First-principles data

When a substitutional nickel impurity at the iridium site (NiIr) in LaTa2Ir2 [No. 139] (dopant: Ni, 10%) is calculated with hybrid DFT (HSE06), the electronic density of states near the Fermi level (within about 0.4 eV) is 0.514 states/eV per atom.
When a substitutional tantalum impurity at the titanium site (TaTi) (site 1 of 3) in Ti5Ge [No. 12] (site fraction 1/30) is calculated with r2SCAN+SOC, the electronic density of states near the Fermi level (within about 0.4 eV) is 1.122 states/eV per atom.